Simulation summary

The etch step (*O)Si(CH3)3 + HCl(g) → *OH + SiCl(CH3)3(g) (HCl breaking the last Si-O back bond) on (101) surface of α-cristobalite SiO$_{2}$ bearing 2.4 trimethylsiloxy and 2.4 OH groups per nm² (1.63 nm² supercell) was studied in rev-vdW-DF2//r2SCAN+rVV10 (remark: not checked against measurements), where its reactant adsorption energy before reaction (negative means binding) equals -0.44 eV, its overall reaction energy, separated reactants to separated products equals -0.13 eV, its reaction energy to the adsorbed products, referenced to the separated reactants, excluding desorption equals -0.56 eV and its energy change on desorption of the gaseous product equals 0.43 eV.

gaseous SbH2(OiPr) was studied in PBE0-D3(BJ), where its d(Sb-H), centre to ligand equals 1.724 Å, its d(Sb-O), centre to ligand equals 1.957 Å, its IAO partial charge of the central Sb atom equals 0.72 e and its Q$_{Bader}$ of the central Sb equals 1.32 e.

Within transition-state theory on rev-vdW-DF2//r2SCAN+rVV10, the reaction [C5H7O2]* + HfCp(NMe2)3 → NMe2* + [C5H7O2]Hf(C5H5)(NMe2)2* (HfCp(NMe2)3 = (cyclopentadienyl)tris(dimethylamido)hafnium) at a full inhibitor layer of acetylacetone (enol) (bound by Hacac → C5H7O2* + ½ H2; 2.7 per nm²) on clean Cu(111) (A = 1.48 nm², P = 10 Pa) (remark: not checked against measurements; an unconfirmed saddle; with estimated vibrations) is found to have a lg(k/s⁻¹) for the reaction starting from the adsorbed state, 250 °C of -1.9.

an O vacancy holding one H in amorphous In-Ga-Zn oxide (In:Ga:Zn = 4:1:1) (charge +1, with H bonded to In at 1.80 Å, In at 2.36 Å, and 2.52 Å from the nearest O) was studied in r²SCAN (remark: a learned potential made the glass; this method's wavenumbers just missed their lab check), where its highest-frequency H vibrational mode (harmonic) equals 1497 cm^-1 and its net charge on H by Bader partitioning equals -0.45 e.